amorphous InGaZnO4, O atom (bonded to 2 In, 1 Ga and 1 Zn; 3.68 Å from the defect) at interstitial H (charge -1; as H on metal; nearest metals Zn at 1.7 Å, Ga at 1.9 Å, In at 3.0 Å, In at 3.3 Å and Zn at 3.4 Å) by LAK on r2SCAN geometries (remark: such values missed their lab check; a learned potential made the glass; usually not the lowest form at this charge) -> ¹⁷O quadrupole coupling constant (C_Q) 3.06 MHz